We ran HSE06 on a Ti-on-Hf substitution (Ti_Hf) in Hf4AlP in I422, #97 (1 in 16) (remark: doubtful: it includes the strain energy of another functional's geometry) and found that its substitutional energy is 0.28 eV. Measurements on USi3 (Pm-3m) find a = 4.03 Å (cubic, X-ray diffraction). We ran PBEsol on USi3 in Pm-3m and found that its cell length a is 3.985 Å. When a (1 0 0)-oriented surface of Cs2MoOCl5 in I4mm, #107 (14.3 Å film) is calculated with HSE12s, the VBM depth below vacuum is 7.14 eV. When a neutral Zr vacancy in ZrTiGeSi3 in C2221 (36-atom cell) is calculated with r2SCAN, the largest displacement magnitude among host-lattice atoms is 0.290 Å. We ran N12 on CaMgY2Au4 in R-3m, #166 and found that its DOS near EF (about ±0.4 eV) is 0.569 states/eV per atom. When PtNb2Se6 in C2/m, #12 is calculated with PBEsol, the DOS near EF (about ±0.4 eV) is 0.228 states/eV per atom. When a (0 0 1)-oriented surface of PdAu2In6 in Immm, #71 (13.7 Å film) is calculated with PBEsol, the DOS near EF (about ±0.2 eV) is 0.448 states/eV per atom. When a Bi-on-Se substitution (Bi_Se) (site 3 of 3) in Cs2La2SSe3 in P3m1, #156 (1 in 12) is calculated with PBEsol, the net magnetic moment of the simulation cell (spin only) is 1 Bohr magnetons and the maximum local spin moment is 0.451 Bohr magnetons.